{"formula": "FeMn3Pd4", "sg": "P4/mmm, #123", "xc": "r²SCAN", "remark": "not the ground state", "magnetic moment [μB/atom]": 2.1}
{"formula": "Au2Ba4BiP", "sg": "Pmmm, #47", "xc": "HSE", "theoretical VBM–CBM gap [eV]": 0.2}